Simulation summary

Crystal & Symmetry & Case & Functional & Result \\
\hline
ordered Rb$_{0.5}$K$_{0.5}$Cu$_2$Cl$_2$I & Pm & - & DFT-HSE06 & unit-cell edge length a 7.391 angstrom; unit-cell edge length b 5.454 angstrom; c 9.046 angstrom; volumetric mass density 3.793 g/cm³; average nearest-neighbor distance ⟨d$_{NN}$⟩ 2.561 angstrom; β (conventional cell) 111.6 ° \\
ordered Si$_{0.375}$Ge$_{0.625}$O$_{2}$ & P1 & at a pressure of 3 GPa & HSE12 & theoretical band gap 6.6 eV \\